compound, symmetry, system, method, remark, result
monoclinic HfO2, P21/c, "Lu on Hf's site next to interstitial Cu, charge +1, spin 1/2, about C1 symmetry, nucleus: Hf with 7 O at 2.05 to 2.24 Å and 1 Cu at 2.55 Å, 2.55 Å from the atom with the most spin", DD-PBE0 on HSE06 geometries, -, atomic spin population (Voronoi partitioning) -0.006 electrons
P_Si with additional H near the interface of HfO₂/SiO₂ on strained Si₀.₇₅Ge₀.₂₅(001) (strained to Si), -, "2.1 Å below interface 1 on the Si₀.₇₅Ge₀.₂₅ side, top SiO₂/Si₀.₇₅Ge₀.₂₅(001) interface", TASK, one site in one model; one charge is only metastable; includes a wider rearrangement of the stack; its depth differs with its charge; the same calculation in HSE06 missed its lab check, "E(+2/+1) − E_V, with E_V of Si₀.₇₅Ge₀.₂₅ -0.36 eV; E(+2/0) − E_V, with E_V of Si₀.₇₅Ge₀.₂₅ -0.89 eV; E(+1/0) − E_V, with E_V of Si₀.₇₅Ge₀.₂₅ -1.43 eV"
amorphous ternary oxide containing gallium and zinc in a mole ratio of 2 to 1, -, "O atom (bonded to 2 Ga and 1 Zn; 3.94 Å from the defect) at interstitial H (charge -1; as a hydroxyl; nearest metals Zn at 2.3 Å, Ga at 2.4 Å, Ga at 2.5 Å, Zn at 2.6 Å and Ga at 3.3 Å)", DFT (r2SCAN), such values missed their lab check; a learned potential made the glass; it may ionize in a larger cell; metals trap two of the electrons, C_Q (e²qQ/h) of ¹⁷O 6.47 MHz; EFG tensor asymmetry 0.33
perovskite-phase LaLuO₃, -, "film orientation (110), biaxial strain +2%, space group Pnma (No. 62)", r2SCAN+rVV10, not checked against measurements, average length of the bonds to lanthanum 2.487 Å; shortest La–X bond (X = any bonded atom) 2.370 Å; effective coordination number of La 5.7; maximum displacement of lanthanum atoms from their ideal sites 0.31 Å; average length of the bonds to lutetium 2.199 Å; shortest Lu–X bond (X = any bonded atom) 2.175 Å
Na₂Si₂O₅ with an amorphous structure, -, "reaction Na-O + NH3 → Na-NH2 + H-O of one molecule with one Na-O bond, at one typical 2.28 Å bond of the attacked NaO5 unit, leaving-group O attached to 1 Si and 3 Na, its other bonds at 86°, 99° and 134° to this one", r2SCAN on r2SCAN+rVV10 geometries, "barely checked against measurements; a learned potential made the glass; other bonds change too; probably about 0.2 eV too low, to judge by coupled cluster on molecules; the search is unsure in glasses with a metal; includes a lasting rearrangement of the glass", saddle-point energy (isolated molecule + pristine glass taken as zero) 1.91 eV
surface reaction RuO(C₆H₆)_ads → Ru(C₆H₆)_ads + O_ads on single-crystal Ru(10-11), -, -, harmonic transition-state theory on optB88-vdW//rev-vdW-DF2, "the same calculation in rev-vdW-DF2 missed its lab check on barriers; an adsorbate's ring lies on the surface, and has nearly left its metal; close to its periodic image, so may depend on the cell's size", "log10 of the reverse rate constant in s⁻¹ at 300 °C, per site at unit coverages 8.6"
non-crystalline In–Ga–Zn oxide with [In]:[Ga]:[Zn] = 2:1:1, -, "O atom (bonded to 2 In and 1 Ga; 3.08 Å from the defect) at interstitial H (charge -1; as H on metal; nearest metals In at 1.8 Å, Ga at 1.9 Å, Ga at 2.7 Å, Ga at 3.2 Å and In at 3.2 Å)", DFT (r2SCAN), "not checked against measurements; a learned potential made the glass; the structure isn't a minimum in HSE06; usually not the lowest form at this charge; includes a lasting rearrangement of the glass; without the cell's charged background, about 0.2 eV higher per unit of positive charge; with the core hole its sign may differ", "O 1s binding energy shift in the initial-state approximation, relative to the O mean in the pristine film -0.02 eV; O 1s BE shift (initial state only, same atom, defective minus pristine) 0.06 eV"
α-cristobalite SiO₂(101) with 4.9 Q³ silanols/nm², -, "O atom (in C4H12NO3Si; bonded to O and Si) of the adsorbed product of the step O-SiMe2(NMe2)* + O3 → O-SiMe(NMe2)(OOOMe)* (earlier: SiMe2(NMe2)2 binds at O-H and loses NMe2 as HNMe2), θ = 0.61 nm⁻²", r2SCAN ΔSCF on r2SCAN+rVV10 geometries, "not checked against measurements; the product may have lower forms; less sure, as electrons probably drifted into a level that the hole pulls down", ΔBE(O 1s) vs. O bonded to O in O₃(g) -3.95 eV; final-state relaxation contribution to the O 1s chemical shift referenced to O bonded to O in the free O₃ molecule -1.98 eV
the reaction SiFCH3* → CH3* + SiF* on Si-terminated HfSi(210) (axes b < c < a), -, -, r2SCAN+rVV10//rev-vdW-DF2, not checked against measurements, reaction energy at infinite separation of the adsorbed species 1.04 eV
adsorbed SiH₃Cl on dmap-precovered (1.9 nm⁻²) Ni/Si-terminated NiSi(111), -, "1.54 nm² cell, dmap: 1-dimethylamino-2-propoxide", rev-vdW-DF2, this method missed its lab check on clean surfaces; the layer has a lower arrangement that the search missed; the clean surface's cell may differ in width; it binds differently on the clean surface, weakening of adsorption relative to the clean surface (positive if weaker) -0.31 eV
Al₃Nb (niobium trialuminide), I4/mmm, "nitrogen–vacancy complex (Nᵢ–Va_{Al}), V_Al at Wyckoff 4d, D0₂₂ (Al3Ti-type)", PBEsol + defect scattering theory, "not checked against measurements; only the initial slope, as a whole at.% may add far less", "average residual resistivity per at.% over crystal directions, dilute limit 212 μΩ cm per at.%"
corundum-type gallia, -, "gallium-site nickel, charge state -1, 2 unpaired electrons", hybrid DFT (HSE06), -, Ni–O interatomic distance (3 closest O neighbours) 2.01 Å; stretching force constant between nickel and each of its 3 nearest oxygen atoms 4.6 eV/Å²; Ni–O distance (4th to 6th nearest O atoms) 2.10 Å; k_stretch(Ni–O) for the 4th–6th nearest O 2.2 eV/Å²